First-principles data

Crystal & Space group & System & Method & Energy of formation [eV/atom] \\
\hline
Cu3Ga2P4 & P-6m2 & - & r²SCAN+rVV10 & -0.15 \\
CoIr2S4 & Fd-3m & - & DFT (r2SCAN) & -0.52 \\
Be4CaP2Si & R-3m & - & DFT (r2SCAN) & -0.44 \\
AgSiTa3 & P4/nmm & - & DFT (r2SCAN) & -0.14 \\
Fe3SiSn & R-3m & - & DFT (r2SCAN) & -0.05 \\
Al2Ba2Se5 & I-42m & - & DFT (r2SCAN) & -1.51 \\
MgO8PdW2 & P42/mmc & - & DFT (r2SCAN) & -2.05 \\
AlHfF7 & P-1 & - & r²SCAN+rVV10 & -4.01 \\
H6Hf4O5 & P21/m & - & DFT (r2SCAN) & -2.07 \\
Sc4Se5 & I4/m & - & r²SCAN+rVV10 & -1.96 \\
Te5Ti4 & C2/m & NSP calculation & r²SCAN+rVV10 & -0.83 \\
SrCoSc2S6 & Pnma & - & DFT (r2SCAN) & -1.56 \\